Simulation summary

* SrMgAu2Ge in Imm2: r2SCAN strontium 4d density of states at the Fermi energy per eV per strontium atom 0.58, gold 5d density of states at the Fermi energy per eV per gold atom 0.10, germanium 4s density of states at the Fermi energy per eV per germanium atom 0.036, germanium 4p density of states at the Fermi energy per eV per germanium atom 0.71
* VTeF2 in P2/c, monoclinic: r²SCAN+U+rVV10 vanadium 3d density of states at the Fermi energy per eV per vanadium atom 0.20, tellurium 5s density of states at the Fermi energy per eV per tellurium atom 0.024, tellurium 5p density of states at the Fermi energy per eV per tellurium atom 0.53, fluorine 2p density of states at the Fermi energy per eV per fluorine atom 0.008